Within DFT-PBEsol, K₄SnTe₄ (P4̄3m) is found to have an atomic volume of 40.4 Å^3/atom.